Computed values

[r²SCAN] K2MoO3S [C2/m]: electronic contribution to the dielectric constant = 3.03
[r²SCAN+rVV10] MgAlSbTe [Pmn21]: mean atomic volume = 31.2 Å^3/atom
[r²SCAN] SrZn2As2 [I4/mmm], no spin: mean atomic volume = 21.7 Å^3/atom
[r²SCAN+rVV10] Ga4Te7Cl2 [P2/m]: mean atomic volume = 30.8 Å^3/atom
[r²SCAN, of the electrons alone, at long wavelengths] Cs3InF6 [Fm-3m]: refractive index = 1.477, linear birefringence = 0.000
[a learned potential, quasi-harmonic to first order, on a structure that the potential relaxed and DFT didn't] La4Rh3 [I-43d]: average linear thermal expansion coefficient at room temperature (machine-learning potential) = 11.1 ×10⁻⁶ K⁻¹, mean α_L (ML potential, 300–1000 K) = 11.2 ×10⁻⁶ K⁻¹, average Grüneisen parameter at room temperature from a machine-learning potential = 1.43, thermal pressure coefficient αK_T at room temperature (MLIP) = 2.30 MPa/K, MLIP-predicted coefficient of thermal expansion α_a at room temperature = 11.1 ×10⁻⁶ K⁻¹, MLIP-predicted axial thermal expansion coefficient α_b at room temperature = 11.1 ×10⁻⁶ K⁻¹
[r²SCAN] HfIrGe [P-62m]: net magnetic moment μ = 0.00 μ_B/atom
[r²SCAN+rVV10] Ga2GeI2 [P3m1]: ρ = 4.98 g/cm^3, energy of cohesion = 2.75 eV/atom, density of states at the Fermi energy = 0.079 per eV per atom
[HSE06] FeGa3As4 [P-4m2]: calculated band gap E_g = 1.44 eV
[GGA-PBE] Mg5HgTl3Al [P4mm]: ΔE_f = -0.05 eV/atom
[linear response in r²SCAN] Pt2HgCd [P4/mmm]: r2SCAN electron-phonon coupling strength = 0.18
[HSE06] K6PdTe2 [P-6]: calculated direct band gap = 1.35 eV
[Boltzmann equation in r²SCAN] CdSc2S4 [Fd-3m], temperature: 300, grain: 50: average κ_L at room temperature (BTE, r2SCAN) = 6.76 W/(m K), lattice contribution to the thermal conductivity κ_lat (300 K, 50 nm grains, r2SCAN) = 2.9 W/(m K)
[r²SCAN] NaAuSi [Imm2]: formation energy with respect to competing phases = -24 meV/atom
[r²SCAN+rVV10] Pb4SeBr6 [Imm2]: net magnetic moment μ = 0.00 μ_B/atom
[r²SCAN] PrBiO3 [Pnma] (remark: 4f moments left out): net magnetic moment μ = 0.00 μ_B/atom
[DD-RSH-CAM with spin-orbit coupling] cotunnite (PbCl2): calculated band gap E_g = 4.93 eV [lab value: band gap = 4.86 eV (orthorhombic, 5 K, from n=1 and n=2 excitons, assumed hydrogenic, exciton series)]
[HSE06] NaLiBr2 [Pmc21]: calculated band gap E_g = 5.60 eV
[HSE06] ZrICl [C2/m]: calculated direct band gap = 1.06 eV
[r²SCAN+rVV10] H2O [P42nm]: calculated direct band gap = 6.35 eV [lab value: H2O (ice, P63/mmc): optical gap = 7.4 eV (ultraviolet absorption edge)]
[r²SCAN+rVV10] YOTeBr [P4/nmm]: mean atomic volume = 24.1 Å^3/atom
[r²SCAN, from the Fermi surface] Ta2RePd2 [I4/mmm]: directionally averaged Drude plasma energy = 4.06 eV
[r²SCAN] Zr2Rh [Fddd]: transport spin polarisation P_t (negative for minority spin) = 0.0 %, smallest unscreened plasma frequency for any polarisation direction = 2.35 eV, max. eigenvalue of the ω_p tensor = 2.80 eV, product of bulk resistivity and electron mean free path = 18.2 10⁻¹⁶ Ω m², resistivity times electron mean free path along the axis where the product is smallest = 15.6 10⁻¹⁶ Ω m², ρ × λ (worst-case axis) = 22.1 10⁻¹⁶ Ω m²
[r²SCAN] CsIClF [P21/m]: ΔE_f = -1.65 eV/atom